- Zr₃PtGa₅ (#189): DFT (r2SCAN) DOS within ~0.2 eV of EF 0.534 states/eV per atom
- Nb₄C₃ (#160): HSE12 DOS within ~0.2 eV of EF 0.181 states/eV per atom
- MgPt2Ga (P4/mmm): DFT-PBEsol DOS within ~0.2 eV of EF 0.212 states/eV per atom, ⟨vF⟩ 11.04 10⁵ m/s, isotropic shear modulus μ (Hill approximation) 70.63 GPa, Young's modulus (Voigt–Reuss–Hill average) 186.3 GPa, C11 247.7 GPa, C12 139.1 GPa
- W₃TiN₄ (#156): MGGAC DOS within ~0.2 eV of EF 0.458 states/eV per atom
- antiperovskite La₃InO (#221), under an applied pressure of 1.5 GPa: WC DOS within ~0.2 eV of EF 0.630 states/eV per atom
- Cd₃N (#187): r2SCAN-L DOS within ~0.2 eV of EF 0.559 states/eV per atom, ⟨vF⟩ 4.619 10⁵ m/s
- Fe₂RuCd₃ (#123): HSEsol (remark: doubtful: the cell isn't fully relaxed) DOS within ~0.2 eV of EF 0.378 states/eV per atom, spin polarization near EF -28.91 %, maximum local spin moment 3.283 μB
- Bi2O2Te (I4/mmm), +1.6% biaxial strain in the (110) plane, other dimensions held: MN12-L DOS within ~0.2 eV of EF 0.051 states/eV per atom
- In₂PdNi (#123): vdW-DF2 DOS within ~0.2 eV of EF 0.545 states/eV per atom, ⟨vF⟩ 6.375 10⁵ m/s, isotropic shear modulus μ (Hill approximation) 15.39 GPa, Young's modulus (Voigt–Reuss–Hill average) 43.11 GPa, C11 95.83 GPa, C12 54.14 GPa
- AlSb (#194), -1% isotropic strain within the (0001) plane: hybrid DFT (HSE06) DOS within ~0.2 eV of EF 0.279 states/eV per atom, ⟨vF⟩ 8.282 10⁵ m/s, avg. in-plane stress (+ = tension) -1.316 GPa
- Sr₂PdCuN (#123): DFT (LDA) DOS within ~0.2 eV of EF 0.253 states/eV per atom
- BaCuZnGa₂ (#119), in the unit cell of BaAuZnGa₂: rMS-RPBEl DOS within ~0.2 eV of EF 0.623 states/eV per atom
- CaRh₃SiGe (#187): AM05 (remark: doubtful) DOS within ~0.2 eV of EF 0.306 states/eV per atom
- Cu₂MoBr₆ (#148), -2.4% isotropic strain within the (0001) plane: DFT (r2SCAN) DOS within ~0.2 eV of EF 0.522 states/eV per atom, spin polarization near EF 98.06 %, maximum local spin moment 1.976 μB
- Zr₃TaCN₃ (#38): r2SCAN+SOC DOS within ~0.2 eV of EF 0.303 states/eV per atom
- Ti6Ga2C (P4/mmm), +2% uniaxial strain along [001]: LAK DOS within ~0.2 eV of EF 0.931 states/eV per atom